BiGaAl2Se6 (space group C2/c) by r2SCAN+rVV10 -> quadrupole coupling size (Ga) 14.0 MHz, highest NQR line (Ga) 7.38 MHz, field gradient Vzz (Al) -2.32 ×10²¹ V/m², field gradient's asymmetry (Al) 0.31, quadrupole coupling size (Al) 8.23 MHz, highest NQR line (Al) 2.42 MHz
ScGe (space group Cmcm, #63) by r²SCAN -> quadrupole coupling size (Ge) 40.9 MHz, highest NQR line (Ge) 6.81 MHz
C₈H₆O₂N₂S₄ (space group P-1, #2) by r2SCAN+rVV10 -> quadrupole coupling size (N) 2.97 MHz, highest NQR line (N) 2.32 MHz
InNi₄Ca₂Sb₃ (space group P-4m2, #115) by r²SCAN -> quadrupole coupling size (In) 176 MHz, highest NQR line (In) 29.3 MHz
MnScSi (space group P-62m, #189) by r²SCAN -> quadrupole coupling size (Mn) 18.8 MHz, highest NQR line (Mn) 5.15 MHz
LuK₃Sb₂O₆ (space group P-3m1, #164) by r²SCAN -> quadrupole coupling size (Sb) 416 MHz, highest NQR line (Sb) 125 MHz, field gradient Vzz (O) 7.86 ×10²¹ V/m², field gradient's asymmetry (O) 0.16, quadrupole coupling size (O) 4.87 MHz, highest NQR line (O) 1.45 MHz
Al₂In₂Sr₃ (space group C2/m, #12) by r²SCAN -> quadrupole coupling size (Al) 6.36 MHz, highest NQR line (Al) 1.82 MHz
PdNi₂CoSc₄ (space group R-3m, #166) by r²SCAN -> quadrupole coupling size (Ni) 1.31 MHz, highest NQR line (Ni) 0.653 MHz, field gradient Vzz (Pd) -1.99 ×10²¹ V/m², field gradient's asymmetry (Pd) 0.00, quadrupole coupling size (Pd) 31.7 MHz, highest NQR line (Pd) 9.52 MHz
BaMn₂P₄O₁₄ (space group P-1, #2) by r2SCAN+U -> quadrupole coupling size (Mn) 44.6 MHz, highest NQR line (Mn) 13.3 MHz
Sr₂IBrF₂ (space group P4mm, #99) by r2SCAN+rVV10 -> quadrupole coupling size (Br) 54.2 MHz, highest NQR line (Br) 27.1 MHz, field gradient Vzz (F) 0.55 ×10²¹ V/m², field gradient's asymmetry (F) 0.17
Cs2CaU2O7 (space group I4/mmm) by r2SCAN+U -> quadrupole coupling size (Ca) 0.094 MHz, highest NQR line (Ca) 0.020 MHz
Sn₂CaBa₂Sb₄ (space group C2/m, #12) by r2SCAN+rVV10 -> quadrupole coupling size (Ca) 1.57 MHz, highest NQR line (Ca) 0.313 MHz, field gradient Vzz (Sn) 9.57 ×10²¹ V/m², field gradient's asymmetry (Sn) 0.93
In₃CuSc₅ (space group P6₃/mcm, #193) by r²SCAN -> quadrupole coupling size (In) 207 MHz, highest NQR line (In) 32.1 MHz
HgTaS2 (space group R-3m) by r2SCAN+rVV10 -> quadrupole coupling size (S) 0.218 MHz, highest NQR line (S) 0.109 MHz
Li2ZnGeSe4 (space group Pc) by r²SCAN -> quadrupole coupling size (Ge) 2.88 MHz, highest NQR line (Ge) 0.464 MHz
K2LiBiCl6 (space group P21/c) by r2SCAN+rVV10 -> quadrupole coupling size (Li) 0.019 MHz, highest NQR line (Li) 0.010 MHz, field gradient Vzz (Bi) -2.10 ×10²¹ V/m², field gradient's asymmetry (Bi) 0.40, quadrupole coupling size (Bi) 21.5 MHz, highest NQR line (Bi) 3.53 MHz